Nb, (111)-oriented film, roughly 8 Å in thickness, outermost Nb sites occupied by Ag by DFT-r2SCAN => N(E) within ~0.2 eV of E_F 0.940 states/eV per atom
TaNbN (P4/nmm), (100) face, d_slab = 6.3 Å by DFT-PBEsol => N(E) within ~0.2 eV of E_F 0.798 states/eV per atom
FeNi4 (C2/m) by DFT-PBE => N(E) within ~0.2 eV of E_F 1.262 states/eV per atom, spin polarization P close to the Fermi level -73.67 %, largest on-site spin moment 2.704 Bohr magnetons
NbW2 (Fmmm), (100) surface, 8.0 Å film by DFT-r2SCAN => N(E) within ~0.2 eV of E_F 0.937 states/eV per atom
MoCu2Al (P4/mmm) by DFT-PBE => N(E) within ~0.2 eV of E_F 0.309 states/eV per atom, average Fermi velocity 6.189 10⁵ m/s
W6Mo (R-3), (11-20) face, d_slab = 17.9 Å by PW91 => N(E) within ~0.2 eV of E_F 0.609 states/eV per atom
δ1-MoN by DFT-PBEsol => N(E) within ~0.2 eV of E_F 0.526 states/eV per atom, average Fermi velocity 6.464 10⁵ m/s
1T-TiSe2 (P-3m1), isolated sheet, 1 ML by DFT (LDA) => N(E) within ~0.2 eV of E_F 0.316 states/eV per atom
Li2ScAg2 (C2/m), (110) face, d_slab = 10.4 Å by DFT-PBE => N(E) within ~0.2 eV of E_F 0.565 states/eV per atom
Co, (0001)-oriented film, thickness ≈ 14 Å by DFT-PBE => N(E) within ~0.2 eV of E_F 0.907 states/eV per atom, spin polarization P close to the Fermi level -66.43 %, largest on-site spin moment 1.745 Bohr magnetons
cuprostibite (Cu2Sb), (100) face, d_slab = 6.1 Å by DFT-PBEsol => N(E) within ~0.2 eV of E_F 0.623 states/eV per atom
ZrTaMo (Cmmm) by DFT-PBE => N(E) within ~0.2 eV of E_F 1.147 states/eV per atom
1T-CrTe2 by DFT (LDA) => N(E) within ~0.2 eV of E_F 0.508 states/eV per atom, average Fermi velocity 5.173 10⁵ m/s, spin polarization P close to the Fermi level 48.86 %, largest on-site spin moment 3.060 Bohr magnetons
WC-type VN (P-6m2) by DFT-PBEsol (remark: doubtful) => N(E) within ~0.2 eV of E_F 0.158 states/eV per atom
TiMoCo2Si2 (Pmn21), (100) face, d_slab = 5.4 Å by DFT-r2SCAN => N(E) within ~0.2 eV of E_F 1.038 states/eV per atom
delafossite PtCoO2, (11-20) face, d_slab = 8.4 Å by DFT-PBEsol => N(E) within ~0.2 eV of E_F 0.557 states/eV per atom
CuSnO2 (P4mm), isolated sheet, 3L by DFT-r2SCAN => N(E) within ~0.2 eV of E_F 0.239 states/eV per atom
Ta2Si (I4/mcm) by PW91 => N(E) within ~0.2 eV of E_F 0.559 states/eV per atom
4H hexagonal Ag, (0001) face, d_slab = 7.2 Å by DFT-PBE => N(E) within ~0.2 eV of E_F 0.302 states/eV per atom
orthorhombic Ni2Si, (010) face, d_slab = 5.6 Å by DFT-PBE => N(E) within ~0.2 eV of E_F 0.617 states/eV per atom
TiSSe (P63mc) by DFT-PBEsol (remark: doubtful) => N(E) within ~0.2 eV of E_F 0.262 states/eV per atom
NbCu (P63/mmc) by DFT-PBE (remark: doubtful) => N(E) within ~0.2 eV of E_F 0.601 states/eV per atom, average Fermi velocity 2.839 10⁵ m/s
PbSnTe2, (110)-oriented film, t_film ≈ 10 Å, surface ∥ parent {100}_cubic, outermost Sn → Cd by DFT (LDA) => N(E) within ~0.2 eV of E_F 0.174 states/eV per atom
Ta2NbGe3Si3 (C2), (001) face, d_slab = 13.3 Å by DFT-PBEsol => N(E) within ~0.2 eV of E_F 0.517 states/eV per atom